DFT results

| formula | space group | case | functional | remark | result |
|---|---|---|---|---|---|
| cubic HfIrCoIn | F-43m, No. 216 | point defect Zn(Co), site fraction 1/8 | r²SCAN | - | electronic density of states near the Fermi level (within about 0.4 eV) 0.355 states/eV per atom; spin polarisation of the electronic states near the Fermi level 42.91 %; net magnetic moment of the simulation cell (spin only) 7.421 μB; maximum site-projected spin moment 1.428 μB |
| monoclinic SrCa4Au2 | P21/m, No. 11 | (100) surface plane, 7.6 Å thick layer | DFT-LDA | doubtful: it includes the strain energy of another functional's geometry | specific surface energy 0.65 J m⁻² |
| Ba2CuP2O8 | - | slab model of the (001) surface, approx. thickness 13 Å, S instead of the outermost O | EV93 | - | total magnetic moment per atom 0.08 μB/atom |
| MoFe4 | I4/m | (110) surface, 13.5 Å film | GGA-PBEsol | - | workfunction 4.18 eV |
| orthorhombic ScGe3 | Cmcm, No. 63 | neutral point defect v(Ge) (site 2 of 3), 32 atoms per supercell | HSE | - | electronic density of states near the Fermi level (within about 0.4 eV) 0.317 states/eV per atom |
| orthorhombic Au8CuIn2 | Immm, No. 71 | - | r²SCAN | - | unit cell dimension a 3.916 Å; lattice constant b 8.492 Å; c-axis length 12.19 Å |
| hexagonal CaAuAs | P63mc, No. 186 | (11-20) surface plane, 11.0 Å thick layer | PET-OMAD-S (machine-learned potential) | doubtful | specific surface energy 0.73 J m⁻² |
| trigonal SrAu2Ga2Sn | P-3m1, No. 164 | (11-20) surface plane, 9.0 Å thick layer | HSE12s | - | workfunction 3.78 eV |
| orthorhombic ReAuGa2 | Pmma, No. 51 | - | GGA-PBEsol | - | unit cell dimension a 6.751 Å; lattice constant b 2.766 Å; c-axis length 6.774 Å; volumetric mass density 13.72 g/cc; avg. NN distance rNN 2.586 Å; average nearest-neighbor distance around Re (CN = 12) 2.733 Å |
| monoclinic PbMn2I6 | C2/m, No. 12 | neutral point defect Pb(I) (next to 1 Mn and 2 Pb), 36 atoms per supercell | r2SCAN+D3(BJ) | - | net magnetic moment of the simulation cell (spin only) 39 μB; maximum site-projected spin moment 4.647 μB |
| PtCo2Ru2Al5 | C2/m | - | PET-OMat-S (machine-learned potential) | - | Voigt–Reuss–Hill shear modulus 65.61 GPa; E_VRH 172.8 GPa; highest Gamma-point phonon wavenumber of the calculated cell 373.6 cm^-1; VRH Poisson's ratio 0.317; polycrystalline longitudinal sound velocity 5.718 km/s; polycrystalline shear wave velocity 2.961 km/s |
| orthorhombic Sr2IrGe | Amm2, No. 38 | (110) surface plane, 9.5 Å thick layer | HSE | - | workfunction 2.91 eV |